Computed values

[PBEsol] Zn2HgTe3 (zinc mercury telluride) in I-4m2, no. 119: heat of formation = -0.3 eV per atom
[PBE] Y2HfZrO7 (yttrium hafnium zirconium oxide) in Cm, no. 8 (remark: doubtful: it includes the strain energy of another functional's geometry): heat of formation = -3.5 eV per atom
[SevenNet-l3i5 (machine-learned potential)] CuS2 in Pa-3, started as Pbca (remark: doubtful: it includes the strain energy of another functional's geometry): heat of formation = -0.1 eV per atom
[PBE+U] Ho2MnNiO6 (holmium manganese nickel oxide) in P21/c, no. 14: heat of formation = -2.9 eV per atom
[r2SCAN] YAl2B3N6 in P-6m2 (remark: doubtful: it includes the strain energy of another functional's geometry): heat of formation = 0.3 eV per atom
[SevenNet-0 (machine-learned potential)] MgCdBaTeO6 in F-43m, no. 216: heat of formation = -1.8 eV per atom
[PBEsol] Fe3NiB2 (iron nickel boride) in Fmm2, no. 42: heat of formation = -0.3 eV per atom
[PBE] Ba3P4 in Fdd2: heat of formation = -1.1 eV per atom
[PET-OMat-S (machine-learned potential)] B3 TiN: heat of formation = -1.5 eV per atom [lab value: TiN (Fm-3m): formation enthalpy = -337.86 kJ/mol (298 K)]
[r2SCAN] ordered Sn0.5Ge0.5 in P63mc, no. 186: heat of formation = 0.0 eV per atom
[LDA] Ga2AlIn3S3Se3 in Cm, no. 8 (remark: doubtful: it includes the strain energy of another functional's geometry): heat of formation = -0.6 eV per atom
[PBE] TiNb2N3 in I4/mmm: heat of formation = -1.3 eV per atom
[PBE] ordered Ge1.25Si0.75C in Pm, no. 6: heat of formation = 0.5 eV per atom
[PBEsol] GaIn3Sb2As2 in P-4m2, no. 115: heat of formation = -0.1 eV per atom
[PBEsol] ordered MnS0.8Se0.2 in Cm, no. 8: heat of formation = -0.3 eV per atom
[PBEsol] LaTaO2Te2 in R-3m: heat of formation = -1.4 eV per atom
[PBE] rock-salt SiC in Fm-3m: heat of formation = 0.5 eV per atom [lab value: SiC (cubic, F-43m): formation enthalpy = -66.9 kJ/mol (298 K)]
[PBE] Pd2Ir2Si3Ge in Pm, no. 6: heat of formation = -0.6 eV per atom
[PBEsol] rock-salt HfC: heat of formation = -1.0 eV per atom [lab value: formation enthalpy = -225.9 kJ/mol (cubic, 298 K)]
[AM05] In2Al2PSb3 in Pmm2 (remark: doubtful: it includes the strain energy of another functional's geometry): heat of formation = -0.1 eV per atom
[PBEsol] ZrSi7C8 in P3m1, no. 156: heat of formation = -0.2 eV per atom
[PBE] TiSi2O6 in C222, no. 21 (remark: doubtful: it includes the strain energy of another functional's geometry): heat of formation = -2.8 eV per atom
[rSCAN] In2GaAlO6 (indium gallium aluminum oxide) in Cm, no. 8 (remark: doubtful: it includes the strain energy of another functional's geometry): heat of formation = -2.1 eV per atom
[PBE] ordered PdGe0.5Si0.5 in P21/m, no. 11 (remark: doubtful: it includes the strain energy of another functional's geometry): heat of formation = -0.5 eV per atom